r²SCAN run on tetragonal SrZn2 (space group I41/amd) finished: ΔH_f = -0.2 eV/atom
r²SCAN run on RuIrZn2 (space group P4/mmm) finished: ΔH_f = 0.0 eV/atom
r2SCAN+U run on monoclinic Ca4Mn3O7 (space group C2/m) finished: ΔH_f = -2.7 eV/atom
HSEsol run on tetragonal Rb2PdBr5 (space group P4/mmm) finished: ΔH_f = -1.2 eV/atom